Computed values

We ran PBEsol on GaZnZr₂ [Fmmm] and found that its electronic density of states near the Fermi level (within about 0.4 eV) is 0.681 states/eV per atom. When a Pb dopant on an Al site in Al₆ZnPdSr₂ [R3̄] (1/24 substitution) is calculated with HSE06, the electronic density of states near the Fermi level (within about 0.4 eV) is 0.255 states/eV per atom. When Sr2MgIr4Ge3 [P-4m2] is calculated with optB88-vdW, the electronic density of states near the Fermi level (within about 0.4 eV) is 0.382 states/eV per atom. When a Ta dopant on a Zr site (site 3 of 3) in Ru₄Zr₅Sc [P4/mmm] (1/20 substitution) is calculated with OFR2, the electronic density of states near the Fermi level (within about 0.4 eV) is 0.788 states/eV per atom. When an Al dopant on a Co site (site 1 of 2) in NiCo₃Si₈ [P4/mmm] (1/12 substitution) is calculated with HSE06, the electronic density of states near the Fermi level (within about 0.4 eV) is 0.158 states/eV per atom. We ran PBEsol on a Na dopant on a Ca site in Au₂Mg₄Ca [P4₂/mnm] (1/4 substitution) and found that its electronic density of states near the Fermi level (within about 0.4 eV) is 0.388 states/eV per atom. When a neutral Pd-on-Ir antisite in IrPd2Zn5 [I4/mmm] (32-atom cell) is calculated with optB88-vdW, the electronic density of states near the Fermi level (within about 0.4 eV) is 0.285 states/eV per atom. When WNb₂Se₂S₄ [Cm] is calculated with N12, the electronic density of states near the Fermi level (within about 0.4 eV) is 0.353 states/eV per atom. When scheelite-type VSmO₄ is calculated with HSE06, the electronic density of states near the Fermi level (within about 0.4 eV) is 0.393 states/eV per atom, the degree of spin polarisation around E_F is 100 % and the maximum atom-resolved spin moment is 4.951 Bohr magnetons. When PtNb2S4Se2 [C2/m] is calculated with HSE06+D3(BJ), the electronic density of states near the Fermi level (within about 0.4 eV) is 0.120 states/eV per atom. We ran vdW-DF2 on a Mg dopant on an Al site in AlIn₂Sb₃ [Cmc2₁] (1/4 substitution) and found that its electronic density of states near the Fermi level (within about 0.4 eV) is 0.349 states/eV per atom. When MgLi₆Na₉ [R3m] (short dopant–dopant distance) is calculated with LDA, the electronic density of states near the Fermi level (within about 0.4 eV) is 0.475 states/eV per atom. When NiTa₂Si₂ [C2/m] is calculated with BEEF-vdW, the electronic density of states near the Fermi level (within about 0.4 eV) is 0.300 states/eV per atom. We ran HSEsol on BiInTi₆ [Pm3̄] and found that its electronic density of states near the Fermi level (within about 0.4 eV) is 1.171 states/eV per atom. When a neutral native Pt interstitial in Pt₅B₂ [P1̄] (28-atom host supercell) is calculated with r2SCAN, the electronic density of states near the Fermi level (within about 0.4 eV) is 0.414 states/eV per atom. When Hf3Rh2In3 [P-62m] is calculated with r2SCAN, the electronic density of states near the Fermi level (within about 0.4 eV) is 0.416 states/eV per atom. When GaZr₄Hf₂Sb₂ [Amm2] is calculated with optB86b-vdW, the electronic density of states near the Fermi level (within about 0.4 eV) is 0.456 states/eV per atom. We ran HSEsol on Pb substituting for Si in Pt2Si [I4/mmm] (1 in 8) and found that its electronic density of states near the Fermi level (within about 0.4 eV) is 0.220 states/eV per atom. We ran r2SCAN+D3(BJ)+SOC on HfBaAs₂ [P6₃/mmc] and found that its electronic density of states near the Fermi level (within about 0.4 eV) is 0.139 states/eV per atom. We ran SG4 on an Ir dopant on a Ta site in TaSi₂ [P3₂12] (1/9 substitution) and found that its electronic density of states near the Fermi level (within about 0.4 eV) is 0.279 states/eV per atom. We ran r2SCAN on a Sn dopant on a Ga site in GaNiTa [P31m] (1/9 substitution) and found that its electronic density of states near the Fermi level (within about 0.4 eV) is 0.558 states/eV per atom. We ran LDA on a Nb dopant on an Ir site in tetragonal IrV (1/16 substitution) and found that its electronic density of states near the Fermi level (within about 0.4 eV) is 0.971 states/eV per atom. We ran OFR2 on a neutral Pd antisite on the Sn site (site 2 of 3) in Sn₄Cu₃PdSr₂ [P4̄m2] (30-atom host supercell) and found that its electronic density of states near the Fermi level (within about 0.4 eV) is 0.439 states/eV per atom. When a Mo dopant on an Al site in AlTi₂N [P6₃/mmc] (1/8 substitution) is calculated with r2SCAN, the electronic density of states near the Fermi level (within about 0.4 eV) is 0.450 states/eV per atom.